When Nb$_3$CeO$_9$ (space group #107) is calculated with r2SCAN, the atomic volume is 15 Å³/atom.

When SnLuCsS$_4$ (space group #148) is calculated with r2SCAN+rVV10, the calculated minimum direct band gap is 1.74 eV.

We ran HSE06 on pyrochlore Os$_2$Cd$_2$O$_7$ and found that its net magnetization is 0.0 μ_B/atom.

We ran r2SCAN+rVV10 on AlDyO$_3$ (space group #185) and found that its shear modulus G is 94 GPa and its Young's modulus E is 243 GPa.